{"compound": "NbPd", "space_group": "P4/nmm", "method": "HISS", "elastic constant C13 [GPa]": 161.9, "elastic constant C33 [GPa]": 288.8, "elastic constant C44 [GPa]": 111.8, "Poisson's ratio (Hill average)": 0.374}
{"compound": "Zn2SbFe3O8", "space_group": "R-3m", "method": "r2SCAN", "elastic constant C13 [GPa]": 111.2, "elastic constant C33 [GPa]": 311.9, "elastic constant C44 [GPa]": 57.94, "largest spin moment on one atom [μB]": 3.733, "Poisson's ratio (Hill average)": 0.350, "longitudinal speed of sound in a polycrystal [km/s]": 6.444}
{"compound": "rhombohedral Li2SiSeO6", "space_group": "R3, no. 146", "method": "r2SCAN", "elastic constant C13 [GPa]": 14.41, "elastic constant C33 [GPa]": 138.0, "elastic constant C44 [GPa]": 22.32, "Poisson's ratio (Hill average)": 0.269}
{"compound": "Ta2Si", "space_group": "I4/mmm", "method": "HSE06", "elastic constant C13 [GPa]": 122.8, "elastic constant C33 [GPa]": 459.9, "elastic constant C44 [GPa]": 85.12, "Poisson's ratio (Hill average)": 0.287, "longitudinal speed of sound in a polycrystal [km/s]": 5.167, "transverse speed of sound in a polycrystal [km/s]": 2.822}
{"compound": "tetragonal Au3Mg", "space_group": "I4/mmm, no. 139", "method": "HSE06", "elastic constant C13 [GPa]": 111.5, "elastic constant C33 [GPa]": 149.5, "elastic constant C44 [GPa]": 50.20, "Poisson's ratio (Hill average)": 0.379, "longitudinal speed of sound in a polycrystal [km/s]": 3.321, "transverse speed of sound in a polycrystal [km/s]": 1.468}
{"compound": "tetragonal MoCo2Cu", "space_group": "I4/mmm, no. 139", "method": "PBEsol", "elastic constant C13 [GPa]": 221.7, "elastic constant C33 [GPa]": 359.4, "elastic constant C44 [GPa]": 147.6, "Poisson's ratio (Hill average)": 0.316, "longitudinal speed of sound in a polycrystal [km/s]": 6.405, "transverse speed of sound in a polycrystal [km/s]": 3.324}
{"compound": "tetragonal Cr13CoIr2", "space_group": "P4/mmm, no. 123", "system": "using the Fe13CoIr2 cell parameters", "method": "r2SCAN", "remark": "doubtful", "elastic constant C13 [GPa]": 112.7, "elastic constant C33 [GPa]": 353.4, "elastic constant C44 [GPa]": 146.9, "largest spin moment on one atom [μB]": 2.342, "Poisson's ratio (Hill average)": 0.218, "longitudinal speed of sound in a polycrystal [km/s]": 6.226}
{"compound": "tetragonal Ni9ZnBi2", "space_group": "P4/mmm, no. 123", "system": "using the Ni9ZnSb2 cell parameters", "method": "r2SCAN", "elastic constant C13 [GPa]": 179.8, "elastic constant C33 [GPa]": 276.9, "elastic constant C44 [GPa]": 105.1, "largest spin moment on one atom [μB]": 0.499, "Poisson's ratio (Hill average)": 0.329, "longitudinal speed of sound in a polycrystal [km/s]": 5.322}
{"compound": "tetragonal CrIr2Ni9", "space_group": "P4/mmm, no. 123", "method": "PBEsol", "elastic constant C13 [GPa]": 201.9, "elastic constant C33 [GPa]": 346.1, "elastic constant C44 [GPa]": 155.9, "largest spin moment on one atom [μB]": 1.887, "Poisson's ratio (Hill average)": 0.301, "longitudinal speed of sound in a polycrystal [km/s]": 5.826}
{"compound": "tetragonal Sc4CoCu3", "space_group": "P4/mmm, no. 123", "method": "r2SCAN", "elastic constant C13 [GPa]": 68.97, "elastic constant C33 [GPa]": 149.3, "elastic constant C44 [GPa]": 50.19, "largest spin moment on one atom [μB]": 1.313, "Poisson's ratio (Hill average)": 0.287, "longitudinal speed of sound in a polycrystal [km/s]": 5.463}
{"compound": "RbAlBiH", "space_group": "P3m1", "method": "PBEsol", "elastic constant C13 [GPa]": 11.53, "elastic constant C33 [GPa]": 27.13, "elastic constant C44 [GPa]": 13.71, "Poisson's ratio (Hill average)": 0.242, "longitudinal speed of sound in a polycrystal [km/s]": 3.011, "transverse speed of sound in a polycrystal [km/s]": 1.757}
{"compound": "KBaSb", "space_group": "P-62m", "method": "N12", "elastic constant C13 [GPa]": 12.69, "elastic constant C33 [GPa]": 40.47, "elastic constant C44 [GPa]": 13.38, "Poisson's ratio (Hill average)": 0.262, "longitudinal speed of sound in a polycrystal [km/s]": 3.004, "transverse speed of sound in a polycrystal [km/s]": 1.707}
{"compound": "WCo4", "space_group": "I4/m", "method": "PBEsol", "elastic constant C13 [GPa]": 221.9, "elastic constant C33 [GPa]": 371.6, "elastic constant C44 [GPa]": 181.3, "largest spin moment on one atom [μB]": 0.938, "Poisson's ratio (Hill average)": 0.296, "longitudinal speed of sound in a polycrystal [km/s]": 5.879}
{"compound": "MnTiSb2", "space_group": "P-3m1", "method": "HSE12", "elastic constant C13 [GPa]": 45.55, "elastic constant C33 [GPa]": 111.3, "elastic constant C44 [GPa]": 61.61, "largest spin moment on one atom [μB]": 4.447, "Poisson's ratio (Hill average)": 0.237, "longitudinal speed of sound in a polycrystal [km/s]": 4.419}
{"compound": "TiSe", "space_group": "P-6m2", "method": "PBEsol", "elastic constant C13 [GPa]": 90.33, "elastic constant C33 [GPa]": 286.6, "elastic constant C44 [GPa]": 135.6, "Poisson's ratio (Hill average)": 0.216, "longitudinal speed of sound in a polycrystal [km/s]": 6.270, "transverse speed of sound in a polycrystal [km/s]": 3.772}
{"compound": "tetragonal BaYSe2H", "space_group": "P4/mmm, no. 123", "method": "r2SCAN", "elastic constant C13 [GPa]": 14.56, "elastic constant C33 [GPa]": 91.87, "elastic constant C44 [GPa]": 19.48, "Poisson's ratio (Hill average)": 0.249, "longitudinal speed of sound in a polycrystal [km/s]": 4.388, "transverse speed of sound in a polycrystal [km/s]": 2.538}